Simulation summary

crystal & symmetry & method & result \\
\hline
Y$_3$Rh$_7$Pd$_2$ & R-3m & r2SCAN & electron occupation of the 4d subshell per yttrium atom 1.9; yttrium 4d band centre (filled states only, Fermi level at zero) -2.49 eV; electron occupation of the 4d subshell per rhodium atom 8.3; rhodium 4d band centre (filled states only, Fermi level at zero) -2.51 eV; electron occupation of the 4d subshell per palladium atom 9.2; palladium 4d band centre (filled states only, Fermi level at zero) -3.12 eV \\
LiYb$_2$Fe$_2$N$_3$ & C2/c & r2SCAN & electron occupation of the 5d subshell per ytterbium atom 1.4; ytterbium 5d band centre (filled states only, Fermi level at zero) -3.71 eV; electron occupation of the 4f subshell per ytterbium atom 13.6; ytterbium 4f band centre (filled states only, Fermi level at zero) -0.33 eV; electron occupation of the 3d subshell per iron atom 6.4; iron 3d band centre (filled states only, Fermi level at zero) -3.49 eV \\
NaBa3Nd3Si6O20 & Ama2 & r2SCAN & electron occupation of the 2p subshell per oxygen atom 5.1; oxygen 2p band centre (filled states only, valence band top at zero) -2.02 eV \\
Cs$_2$Ge$_4$O$_7$ & P-3m1 & r2SCAN & electron occupation of the 2p subshell per oxygen atom 5.1; oxygen 2p band centre (filled states only, valence band top at zero) -3.37 eV \\